When Au4Ag (space group I4/mmm, No. 139) is calculated with EAM (force field), the bulk modulus B is 149 GPa. When NaGaS2 (space group I-42d) is calculated with PBEsol, the bulk modulus B is 36 GPa. We ran PBEsol on Ga2AlBN4 (space group P-42m, No. 111) and found that its bulk modulus B is 226 GPa. We ran PET-MAD-S 1.6+D3(BJ) (machine-learned potential) on MgPb2I6 (space group C2/m, No. 12) and found that its bulk modulus B is 13 GPa.